Calculated properties

formula	symmetry	method	lowest zone-center optical phonon frequency (negative if imaginary) [cm-1]
Ba₂TlTaO₆	#225	GGA-PBEsol	-112.3
CsPS2	R-3m	GGA-PBEsol	-130.2